DFT results

Task: estimate the r2SCAN meta-GGA result for the Cu(Te) alloy at 750 K.
Answer: grain boundary segregation free energy -0.939 eV, ΔE$_{seg}$ (deepest site) -1.24 eV and volume misfit of the solute atom 13.4 Å³

Task: estimate the r2SCAN meta-GGA result for Be dissolved in Ag at 800 K.
Answer: grain boundary segregation free energy -0.557 eV, ΔE$_{seg}$ (deepest site) -0.863 eV and volume misfit of the solute atom -7.07 Å³

Task: estimate the r2SCAN meta-GGA result for the Al(Ag) alloy at 400 K.
Answer: grain boundary segregation free energy -0.225 eV, ΔE$_{seg}$ (deepest site) -0.273 eV and volume misfit of the solute atom 1.89 Å³

Q: What does r2SCAN meta-GGA give for the Al(Co) alloy at 550 K?
A: The grain boundary segregation free energy is -0.699 eV, the ΔE$_{seg}$ (deepest site) is -1.09 eV and the volume misfit of the solute atom is -11.0 Å³.

Task: estimate the r2SCAN meta-GGA result for the Cu(Ta) alloy at 600 K.
Answer: grain boundary segregation free energy -0.586 eV, ΔE$_{seg}$ (deepest site) -0.716 eV and volume misfit of the solute atom 7.86 Å³

Q: What does r2SCAN meta-GGA give for Cr in Cu at 550 K?
A: The grain boundary segregation free energy is -0.311 eV, the ΔE$_{seg}$ (deepest site) is -0.399 eV and the volume misfit of the solute atom is 3.88 Å³.

Q: What does r2SCAN meta-GGA give for the Cu(Cd) alloy at 400 K?
A: The grain boundary segregation free energy is -0.536 eV, the ΔE$_{seg}$ (deepest site) is -0.812 eV and the volume misfit of the solute atom is 8.48 Å³.

Task: estimate the r2SCAN meta-GGA result for the Cu(Ni) alloy at 550 K.
Answer: grain boundary segregation free energy -0.037 eV, ΔE$_{seg}$ (deepest site) -0.027 eV and volume misfit of the solute atom -1.34 Å³